TiVAl$_{2}$ in #139, neutral titanium-on-vanadium antisite defect, relative to the pure elements, supercell of 36 atoms
functional: PET-OMat-S (machine-learned potential)
defect formation enthalpy ΔH$_{f}$: -0.31 eV

Cs$_{2}$TaOCl$_{5}$ in #107, neutral cesium vacancy, relative to the pure elements, supercell of 36 atoms
functional: r²SCAN
defect formation enthalpy ΔH$_{f}$: 6.05 eV